DFT results

monoclinic Li4Bi4Se3S (space group Cm) by LAK (remark: doubtful: it includes the strain energy of another functional's geometry) -> ΔE_mix vs. P21/m LiBiS and P21/m LiBiSe 0.731 meV atom⁻¹
monoclinic Li4Bi4SeS3 (space group Cm) by LAK (remark: doubtful: it includes the strain energy of another functional's geometry) -> ΔE_mix vs. P21/m LiBiS and P21/m LiBiSe 0.743 meV atom⁻¹